Calculated properties

With DFT-r2SCAN, we obtain for HgNa2F4 (001) [C2/m] (5.1 Å slab) a theoretical minimum vertical band gap of 3.221 eV.
With MACE-MPA-0 (machine-learned potential), we obtain for cadmium-site aluminum (next to 4 Te) in ZnCd4SeTe4 [I-4m2] (substitution level 1/20) a ΔE_sub of 0.41 eV.
Calculations on WMoO6 [P4mm] with DFT-PBEsol yield a volume per atom of 13.9 Å3/atom.
When undoped MgTiO3 (geikielite, R-3) is measured, the band gap is 3.7 eV. Calculations on Y substituting for Ti in geikielite (MgTiO3) [R-3] (1 in 8) with PBEsol0 yield a theoretical maximum gap around the Fermi energy of 4.773 eV, a theoretical energy of the lowest unoccupied state relative to the highest occupied state of 0.000 eV, a total spin moment per cell of 1 μB and a largest on-site spin moment of 0.146 μB.
With HISS, we obtain for a neutral bismuth antisite on the tellurium site (next to 2 Bi and 1 Sb) in a sheet of Bi2Sb2S3Te3 (periodic cell with 20 atoms) (remark: doubtful) a work function of 5.46 eV.
With PET-OMat-S (machine-learned potential), we obtain for the (110) surface of Fe2Co3Pt5 [P4/mmm] (3.8 Å film) a surface energy γ of 2.11 J/m^2.
With optB88-vdW, we obtain for Sn2Au3Mg8 (010) [Cmmm] (20.5 Å slab) a work function of 4.44 eV.
With DFT-r2SCAN, we obtain for VRu5 [P1] a density of states within about 0.4 eV of the Fermi energy of 0.892 states/eV per atom.
With vdW-DF-cx, we obtain for a neutral iridium antisite on the silicon site in RhIrBaSi2 [I-4m2] (periodic cell with 25 atoms) a density of states within about 0.4 eV of the Fermi energy of 0.432 states/eV per atom.
With DFT-r2SCAN, we obtain for ScAuIn [P63/mmc] a formation energy per atom of -0.70 eV/atom.
With rev-vdW-DF2, we obtain for nitrogen-site selenium (site 1 of 3) in W4TaN5 [P-6m2] (substitution level 1/20) (remark: doubtful: the cells may differ in a second way, such as a distortion that only some of them made, so their differences needn't come from the stated change) a density of states within about 0.4 eV of the Fermi energy of 0.417 states/eV per atom.
With DFT-HSE06, we obtain for a neutral indium-site vacancy (site 4 of 4) in GaIn4As5 [Cm] (30-site supercell, all Δμ = 0 relative to the elemental phases) (remark: doubtful: it includes the strain energy of another functional's geometry) a defect formation enthalpy ΔHf of 4.36 eV.
Calculations on the (101) surface of Ti3Ru2Pt [P4/mmm] (5.9 Å film) with DFT-PBEsol yield a work function of 3.94 eV.
Calculations on the (11-20) surface of PdNi6 [R-3m] (6.3 Å film) with DFT (LDA) (remark: doubtful: it includes the strain energy of another functional's geometry) yield a surface energy γ of 2.84 J/m^2.
Calculations on FeTlBr3 (010) [Pnma] (5.7 Å slab) with DFT-HSE06 yield a largest on-site spin moment of 3.692 μB.
Calculations on Cu4Pd5W (110) [P4/mmm] (7.9 Å slab) with optB88-vdW yield a density of states within about 0.2 eV of the Fermi energy of 0.706 states/eV per atom.